DFT results

- monoclinic HfO2 (P21/c), Ca on Hf's site next to W on Hf's site, charge -2, spin 1, about C1 symmetry, nucleus: Hf with 7 O at 2.04 to 2.24 Å, 3.4 Å from the atom with the most spin: PBEsol on HSE06 geometries (remark: hardly checked against measurements for such a metal; the isotropic part lacks core polarization) isotropic hyperfine coupling constant of ¹⁷⁷Hf 9.65 MHz, ¹⁷⁷Hf dipolar HFC A_dip (A∥ = A_iso + 2A_dip) 0.27 MHz
- HfZrO4 (Pc), W_Hf–La_Zr pair, polar orthorhombic phase, Hf and Zr in alternate (001) planes, charge 0, spin 1/2, about C1 symmetry, nucleus: Hf with 7 O at 2.04 to 2.25 Å, 3.84 Å from the atom with the most spin: DD-PBE0 on HSE06 geometries (remark: hardly checked against measurements for such a metal; the isotropic part lacks core polarization) isotropic hyperfine coupling constant of ¹⁷⁷Hf 4.36 MHz, ¹⁷⁷Hf dipolar HFC A_dip (A∥ = A_iso + 2A_dip) 0.45 MHz